intergranular diffusion of Ni along the Σ9 (221)[1-10] symmetric tilt boundary in fcc Ag / RPBE (remark: the same calculation in r2SCAN missed its lab check) / relative energy of substitutional Ni, referenced to the most stable Ni state there 0.00 eV / relative energy of the Ni interstitial or interstitialcy, referenced to the most stable Ni state there 0.18 eV
Ni diffusion along the Σ3 (111)[1-10] symmetric tilt grain boundary in fcc Al / RPBE (remark: the same calculation in r2SCAN missed its lab check) / relative energy of substitutional Ni, referenced to the most stable Ni state there 0.00 eV / energy of the Ni_Al–v_Al pair above the most favourable Ni configuration there 0.55 eV / relative energy of the Ni interstitial or interstitialcy, referenced to the most stable Ni state there 0.80 eV